Al1 O6 Sb1 Te1 (0001) (P312, #149) / r2SCAN+D4 / ionization potential: 6.5 eV
Ga7 In8 P16 Sb1 (R3m, #160) / r2SCANh / net magnetization: 0.0 μB per atom
K3 O4 Pt1 (10-1) (C2/m, #12) / DFT (r2SCAN) (remark: perhaps lowered by a distortion) / surface energy γ: 0.2 J/m2
Pb2 Ra1 Se2 Te1 (110) (Cmcm, #63) / r2SCAN+rVV10 (remark: perhaps lowered by a distortion) / surface energy γ: 0.3 J/m2
N3 Ni15 Rb1 (Cmmm, #65) / DFT (r2SCAN) (remark: the magnetic order is undecided) / largest site-resolved magnetic moment: 0.84 μ_B / spontaneous magnetization: 0.30 T / magnitude of the spin polarisation P at the Fermi energy: 66 % / E(lowest non-FM order) − E(FM): 0.0 meV per magnetic atom
chalcopyrite ZnSnAs2 / DFT (r2SCAN) / shear modulus G: 36 GPa / elastic modulus: 90 GPa [experimental value: Young's modulus 98 GPa]
Ag3 Co3 Mn1 O8 (P2/m, #10) / r2SCAN+U+rVV10 / ΔE_f: -1.1 eV/atom
Ca7 H16 O18 Sr2 (C2/m, #12) / r2SCAN+rVV10 / self-trapping energy E_ST of a hole: 1.35 eV / STH level depth: 2.82 eV
Au2 Cd1 O4 (I41/a, #88) / DFT (r2SCAN) / V/N: 13 Å3/atom
Ca2GeS4 (Pnma), (121) surface / DFT (r2SCAN) / surface energy γ: 0.6 J/m2
Al1 Ca7 O48 Sr16 Ta1 W7 (P1, #1) / r2SCANh / theoretical density: 6.05 g/cc / decomposition energy ΔE_d (compound minus competing phases): 23 meV/atom
L12 Pd3Sn (111) (Pm-3m, #221) / DFT (r2SCAN) / surface energy γ: 1.3 J/m2
GdCuHg16Be2Se20 (P-4), (001) surface / r2SCAN+rVV10 / surface energy γ: 0.4 J/m2
Cd2 Cu2 Ge1 S10 Zn5 (C2, #5), neutral V_Cd center / r2SCAN+rVV10 / change in net magnetic moment per vacancy: 0.00 μ_B
Ga2 Se1 Te1 (P63mc, #186) / r2SCAN+rVV10 / ΔE_f: -0.5 eV/atom
Cu1 Rb1 S2 Se1 Th1 (Cmcm, #63) / hybrid DFT (HSE06) / theoretical direct band gap: 2.85 eV / theoretical energy gap including spin-orbit interaction: 2.82 eV / theoretical density: 5.14 g/cc / decomposition energy ΔE_d (compound minus competing phases): 2 meV/atom